DFT results

Task: estimate the TM result for a neutral Sb vacancy (site 1 of 3) in Au5Sb3 in Pmm2 (32-atom cell).
Answer: density of states within about 0.4 eV of the Fermi level 0.402 states/eV per atom

Q: What does sX-LDA give for a Se_S× center (site 2 of 2) in Cd6S2SeTe3 in Cm, no. 8 (supercell of 36 atoms)?
A: The calculated widest gap near the Fermi level is 0.960 eV and the calculated gap between filled and empty levels is 0.960 eV.

Task: estimate the SevenNet-0 (machine-learned potential) result for a V_Sr× center in Sr2YAsO6 in R-3, no. 148 (30-atom supercell, referenced to the pure elements).
Answer: defect formation energy 8.10 eV

Q: What does SOGGA give for Pd16TaIn15 in Fm-3m, no. 225?
A: The density of states within about 0.4 eV of the Fermi level is 0.436 states/eV per atom.

Q: What does PBEsol give for the (10-10) surface of Y6Ga2Al in P-62m (13.5 Å film)?
A: The density of states within about 0.2 eV of the Fermi level is 1.336 states/eV per atom.

Task: estimate the HSE06 result for a Se_Sn× center (next to 4 S and 2 Se) in PbSnSSe in P2/m, no. 10 (32-atom supercell, referenced to the pure elements) (remark: doubtful: it includes the strain energy of another functional's geometry).
Answer: defect formation energy 2.59 eV

Q: What does r2SCAN+D3(BJ) give for an As_P center (site 1 of 8) in ordered In0.625Al0.375P in Cm, no. 8 (1 out of 16)?
A: The calculated widest gap near the Fermi level is 1.589 eV and the calculated gap between filled and empty levels is 1.589 eV.

Task: estimate the r²SCAN result for PrCoGe3 in I4mm, no. 107.
Answer: net moment 0.43 μB per atom

Task: estimate the HSE06 result for CaLaPd2As2(11-20) in P-3m1, no. 164 (d_slab = 8.6 Å).
Answer: work function 4.28 eV

Task: estimate the rev-vdW-DF2 result for La4PtZn3 in P4/mmm, no. 123.
Answer: density of states within about 0.4 eV of the Fermi level 0.877 states/eV per atom

Task: estimate the rev-vdW-DF2 result for a two-dimensional (2D) nanosheet of RhMnSe4 in P2/m, no. 10 (2 monolayers) (remark: doubtful: this method may have relaxed the cell to another structure than the given one).
Answer: cleavage energy 0.49 J/m²

Q: What does B3PW91 give for an Au_Li center in layered LiNbO2 (1 out of 8)?
A: The calculated widest gap near the Fermi level is 2.029 eV and the calculated gap between filled and empty levels is 2.029 eV.

Task: estimate the TASK result for PH4I in P4/nmm.
Answer: calculated band gap 5.17 eV

Task: estimate the HSE06 result for a S_N center (site 2 of 6) in Hf6ZrCN6 in Cm, no. 8 (1 out of 18).
Answer: density of states within about 0.4 eV of the Fermi level 0.240 states/eV per atom

Task: estimate the LDA result for a neutral C-on-N antisite in Ti8C3N2 in C2/m (26-atom cell).
Answer: density of states within about 0.4 eV of the Fermi level 0.475 states/eV per atom

Q: What does r2SCAN+rVV10 give for a Se_i× center in Cr3GaTiSe8 in R3m, no. 160 (26-atom supercell, referenced to the pure elements) (remark: doubtful: it includes the strain energy of another functional's geometry)?
A: The defect formation energy is 1.92 eV.

Q: What does HSE03 give for RhCoCu2Al6(11-20) in P3m1, no. 156 (d_slab = 4.1 Å) (remark: doubtful: it includes the strain energy of another functional's geometry)?
A: The surface energy is 1.54 J/m².

Q: What does PBEsol give for InGa2P2Sb in Cm, no. 8?
A: The longitudinal speed of sound in a polycrystal is 4.823 km/s, the transverse speed of sound in a polycrystal is 2.739 km/s and the elastic Debye temperature is 312.8 K.

Task: estimate the r²SCAN result for BaMgIn2Ga2 in P-3m1, no. 164.
Answer: density of states within about 0.4 eV of the Fermi level 0.465 states/eV per atom

Q: What does r2SCAN+rVV10 give for Ta3Nb3B8 in P-1 (remark: doubtful: it includes the strain energy of another functional's geometry)?
A: The energy of mixing from Ta3B4 and Nb3B4 in the Immm structure is -2.331 meV/atom.

Task: estimate the GW (G0W0 from r2SCAN) result for a two-dimensional (2D) nanosheet of Mo2SSeTe2 in C2/m, no. 12 (1-layer-thick film).
Answer: calculated band gap 2.17 eV

Task: estimate the rev-vdW-DF2 result for a Zr_Ta center (next to 8 Co and 4 Ru) in Ta2Ru3Co3 in P-4m2, no. 115 (1 out of 8).
Answer: density of states within about 0.4 eV of the Fermi level 1.139 states/eV per atom

Q: What does MACE-MPA-0 (machine-learned potential) give for ordered Mg0.5Cd0.5Se in I-42d, no. 122?
A: The energy of formation is -0.94 eV per atom.

Q: What does r2SCAN+SOC give for a V_Y× center in YHfPt6 in P4/mmm, no. 123 (supercell of 32 atoms)?
A: The density of states within about 0.4 eV of the Fermi level is 0.636 states/eV per atom.

Task: estimate the HSE06 result for a Cd_Zn center in MgZn2S3 in Cm, no. 8 (1 out of 10).
Answer: calculated widest gap near the Fermi level 3.598 eV and calculated gap between filled and empty levels 3.598 eV

Q: What does AM05 give for BaCaCu2Si2 in P-3m1, no. 164?
A: The elastic constant C33 is 61.12 GPa, the elastic constant C44 is 35.63 GPa, the Poisson's ratio (Hill average) is 0.294, the longitudinal speed of sound in a polycrystal is 4.668 km/s, the transverse speed of sound in a polycrystal is 2.523 km/s and the elastic Debye temperature is 300.1 K.

Q: What does PBEsol give for Hg2SnGeAsP3 in P1?
A: The energy of formation is 0.02 eV per atom.

Task: estimate the PET-OMat-S (machine-learned potential) result for a neutral Zr vacancy (12-fold site) in Zr3Ni4Si4 in Immm (33-atom cell, from the pure elements).
Answer: defect formation energy 3.83 eV

Task: estimate the HSE06 result for a V_O× center (site 1 of 3) in KCr3O8 in P-1, no. 2 (supercell of 36 atoms).
Answer: calculated widest gap near the Fermi level 2.108 eV, calculated gap between filled and empty levels 2.108 eV, net spin moment of the cell 11 μB and largest spin moment on one atom 2.490 μB

Task: estimate the PET-OMAD-S (machine-learned potential) result for PtSeTe in P21/m.
Answer: energy of formation -0.38 eV per atom

Task: estimate the r²SCAN result for a V_P× center (site 4 of 4) in InAl4P4Sb in R3m, no. 160 (supercell of 40 atoms) (remark: doubtful: the moment doesn't fit the electron count, so bands are partly filled on this k-mesh).
Answer: net spin moment of the cell 0.778 μB and largest spin moment on one atom 0.085 μB

Q: What does optB86b-vdW give for Cr5Al(100) in Cmmm, no. 65 (d_slab = 8.2 Å) (remark: doubtful: it includes the strain energy of another functional's geometry)?
A: The surface energy is 2.99 J/m².